Calculated properties

[r²SCAN molecular dynamics] Br-substituted H:Si(100)-(2×1) (5.1 Br/nm² replacing H, originally one H per dimer atom), recoil ejection of SiBr from the surface, recoil group: whole SiBr, direction: outward normal, Si-Si bonds to surface: 3, depth of group's Si below highest atom: 2.08 Å, cell: 1.18 nm², temperature: 0 K (remark: not checked against measurements): estimated asymptotic outward kinetic energy of SiBr for an initial recoil energy of 17.54 eV = 7.60 eV, estimated asymptotic outward kinetic energy of SiBr for an initial recoil energy of 21.84 eV = 13.34 eV